compound & symmetry & case & method & calculated bandgap energy [eV] \\
\hline
K$_2$Se$_5$ (potassium pentaselenide) & C2/m, No. 12 & - & DFT (PBEsol) & 0.46 \\
Nb5Ta & P-62m & on the lattice of Hf5Ta & r2SCAN-L & 0.00 \\
Na$_2$TiF$_6$ (sodium hexafluorotitanate) & P$\bar{3}$1m, No. 162 & - & DFT (PBEsol) & 4.99 \\
Zr$_2$SnSSe$_5$ & Cm, No. 8 & - & HSE06+D3(BJ) & 0.60 \\